DFT results

We ran r2SCAN+rVV10 on V5Ge3 in I4/mcm and found that its mass density is 7.16 g/cm^3, its formation energy with respect to competing phases is -34 meV atom⁻¹, its cohesive energy of the solid is 5.05 eV/atom and its N(EF) is 0.34 per eV per atom.